Computed values

Within LAK on r2SCAN geometries, a Zn atom (bonded to 4 O; 3.78 Å from the defect) at an O vacancy holding one H (charge +1; as H on metal; the missing O was bonded to 1 In and 2 Zn; nearest metals Zn at 1.8 Å, In at 2.2 Å, Zn at 2.3 Å, In at 2.8 Å and Ga at 3.1 Å) in a-InGaZnO$_4$ cooled at a rate of 270 × 10¹² K/s (remark: such values missed their lab check; a learned potential made the glass; includes a lasting rearrangement of the glass) is found to have a quadrupole coupling C_Q of ⁶⁷Zn of 32.7 MHz.